DFT results

Cd/GaS monolayer with one upper-face S monovacancy (one Cd atom, no substrate) / RPBE on r2SCAN+rVV10 geometries (remark: not checked against measurements) / Eb(top→bottom) through the sheet, referenced to the landing site: 2.27 eV / activation energy for passing through the sheet from below, starting from the landing site: 2.24 eV
one Ta atom on free-standing pristine monolayer 1H-WSe2, at 2% biaxial tension / RPBE on r2SCAN+rVV10 geometries (remark: not checked against measurements; the top is a crossing of two electronic states; a trap on the path costs more to leave; assumes that the spin changes freely) / penetration barrier through the sheet from the landing site: 0.30 eV
one Pb atom on free-standing monolayer GaSe with one Se vacancy in the upper face / HSE06+rVV10 on r2SCAN+rVV10 geometries (remark: not checked against measurements; from below, a trap on the path costs more to leave; assumes that the spin changes freely) / Eb(top→bottom) through the sheet, referenced to the landing site: 2.55 eV / activation energy for passing through the sheet from below, starting from the landing site: 1.08 eV
single Pb atom on freestanding 1H-NbS2 monolayer with an S divacancy formed by removing the top and bottom S atoms of one column / RPBE on rev-vdW-DF2 geometries (remark: not checked against measurements) / penetration barrier through the sheet from the landing site: 2.56 eV
lone lead atom on a free-standing one-layer 1H-WSe2 membrane with a small pore of two neighbouring missing Se columns / HSE06+rVV10 on r2SCAN+rVV10 geometries (remark: not checked against measurements; leaving the opening costs more) / penetration barrier through the sheet from the landing site: 1.87 eV
Ga adatom on free-standing O-doped 1H-TaS2 monolayer (one upper-face S replaced by O) / r2SCAN+rVV10 on rev-vdW-DF2 geometries (remark: not checked against measurements; noisy, as this method makes the sheet falsely magnetic) / Eb(top→bottom) through the sheet, referenced to the landing site: 4.46 eV / activation energy for passing through the sheet from below, starting from the landing site: 4.33 eV
Nb/1H-MoTe2 monolayer with one upper-face Te monovacancy (one Nb atom, no substrate) / RPBE on r2SCAN+rVV10 geometries (remark: not checked against measurements; the top is a crossing of two electronic states; from below, a trap on the path costs more to leave; assumes that the spin changes freely; leaving the opening costs more) / Eb(top→bottom) through the sheet, referenced to the landing site: 3.86 eV / activation energy for passing through the sheet from below, starting from the landing site: 0.24 eV
one Cl atom interacting with a free-standing 1H-WSe2 monolayer containing one V_Se on its top face / r2SCAN+rVV10 (remark: r2SCAN+rVV10 missed the one such barrier measured; bonds of the sheet break open; the atom probably desorbs more easily than it passes) / penetration barrier from the upper side, relative to the initially adsorbed state: 7.08 eV / bottom-to-top penetration barrier from the landing site: 5.10 eV
single Sc atom on freestanding 1T-HfSe2 monolayer with one Se vacancy in the top Se layer / RPBE on r2SCAN+rVV10 geometries (remark: not checked against measurements; may not be converged) / Eb(top→bottom) through the sheet, referenced to the landing site: 1.74 eV / activation energy for passing through the sheet from below, starting from the landing site: 1.74 eV
one Zr atom on free-standing pristine monolayer InSe / rev-vdW-DF2 on r2SCAN+rVV10 geometries (remark: not checked against measurements; may not be converged; a trap on the path costs more to leave; the highest hop lies on one face, not in the crossing; this method shows no barrier at that structure) / penetration barrier through the sheet from the landing site: -0.15 eV
one Si atom on free-standing monolayer h-BN with a four-atom hole (one B and its three neighbours) / r2SCAN+rVV10 (remark: r2SCAN+rVV10 missed the one such barrier measured; bonds of the sheet break open; only between two bound sites, not for getting free; leaving the opening costs more) / penetration barrier through the sheet from the landing site: 1.52 eV
one F atom on free-standing monolayer h-BN with a six-atom hole (one ring) / RPBE-D3(0) on r2SCAN+rVV10 geometries (remark: r2SCAN+rVV10 missed the one such barrier measured; the top is no saddle, but the path's highest minimum; only between two bound sites, not for getting free; leaving the opening costs more; partly strain, at r2SCAN+rVV10's lattice constant) / penetration barrier through the sheet from the landing site: 0.00 eV